First-principles data

Formula; Space group; Functional; Result
GaSe; C2/m; r2SCAN+rVV10; "number of electrons in occupied 4s states per Ga atom 1.1; centroid of the occupied Ga 4s PDOS (E_VBM = 0) -6.74 eV; number of electrons in occupied 4p states per Ga atom 1.7; number of electrons in occupied 4p states per Se atom 4.4; centroid of the occupied Se 4p PDOS (E_VBM = 0) -3.18 eV"
Mg6NiRh2; P42/mnm; r2SCAN; "number of electrons in occupied 3d states per Ni atom 9.2; centroid of the occupied Ni 3d PDOS (EF = 0) -1.61 eV; number of electrons in occupied 4d states per Rh atom 9.0; centroid of the occupied Rh 4d PDOS (EF = 0) -2.14 eV"
Li2PaSnCl8; P-1; r2SCAN+rVV10; "number of electrons in occupied 6d states per Pa atom 2.1; number of electrons in occupied 5f states per Pa atom 1.8; centroid of the occupied Pa 5f PDOS (E_VBM = 0) -1.55 eV; number of electrons in occupied 5s states per Sn atom 2.0; centroid of the occupied Sn 5s PDOS (E_VBM = 0) -5.85 eV; number of electrons in occupied 5p states per Sn atom 1.2"
Y3Sc2Cu3; Immm; r2SCAN; "number of electrons in occupied 4d states per Y atom 2.3; centroid of the occupied Y 4d PDOS (EF = 0) -1.85 eV; number of electrons in occupied 3d states per Sc atom 1.9; centroid of the occupied Sc 3d PDOS (EF = 0) -0.99 eV; number of electrons in occupied 3d states per Cu atom 9.7; centroid of the occupied Cu 3d PDOS (EF = 0) -3.24 eV"
Ba2Zn3In5; Ibam; r2SCAN; "number of electrons in occupied 5p states per Ba atom 6.0; centroid of the occupied Ba 5p PDOS (EF = 0) -13.70 eV; number of electrons in occupied 3d states per Zn atom 10; centroid of the occupied Zn 3d PDOS (EF = 0) -7.37 eV; number of electrons in occupied 5s states per In atom 1.4; centroid of the occupied In 5s PDOS (EF = 0) -5.39 eV"
C10H7ClO; Pna21; r2SCAN+rVV10; "number of electrons in occupied 3p states per Cl atom 5.1; centroid of the occupied Cl 3p PDOS (E_VBM = 0) -3.61 eV"
CsCl-type TiCo; -; r2SCAN; "number of electrons in occupied 3d states per Ti atom 2.9; centroid of the occupied Ti 3d PDOS (EF = 0) -2.36 eV; number of electrons in occupied 3d states per Co atom 7.8; centroid of the occupied Co 3d PDOS (EF = 0) -2.66 eV"
AgMgSn2Se4; P2/m; r2SCAN; "number of electrons in occupied 4d states per Ag atom 9.8; centroid of the occupied Ag 4d PDOS (EF = 0) -4.06 eV; number of electrons in occupied 5s states per Sn atom 1.8; centroid of the occupied Sn 5s PDOS (EF = 0) -6.26 eV; number of electrons in occupied 5p states per Sn atom 1.7; number of electrons in occupied 4p states per Se atom 4.8"
FrCl4; P1; r2SCAN+rVV10; "number of electrons in occupied 3p states per Cl atom 5.2; centroid of the occupied Cl 3p PDOS (E_VBM = 0) -1.86 eV"
La3InSn6; Cmmm; r2SCAN; "number of electrons in occupied 5p states per In atom 1.7; centroid of the occupied In 5p PDOS (EF = 0) -3.02 eV; number of electrons in occupied 5s states per Sn atom 1.4; centroid of the occupied Sn 5s PDOS (EF = 0) -6.99 eV; number of electrons in occupied 5p states per Sn atom 2.5; centroid of the occupied Sn 5p PDOS (EF = 0) -2.21 eV"
Sr3Mg2Cu2Sb4; P-3m1; r2SCAN+rVV10; "number of electrons in occupied 3d states per Cu atom 9.9; centroid of the occupied Cu 3d PDOS (E_VBM = 0) -3.02 eV; number of electrons in occupied 5s states per Sb atom 1.7; centroid of the occupied Sb 5s PDOS (E_VBM = 0) -9.62 eV; number of electrons in occupied 5p states per Sb atom 4.8; centroid of the occupied Sb 5p PDOS (E_VBM = 0) -2.63 eV"
NaH4F5; I41/a; r2SCAN; "number of electrons in occupied 1s states per H atom 0.3; centroid of the occupied H 1s PDOS (E_VBM = 0) -4.58 eV; number of electrons in occupied 2p states per F atom 5.6; centroid of the occupied F 2p PDOS (E_VBM = 0) -1.23 eV"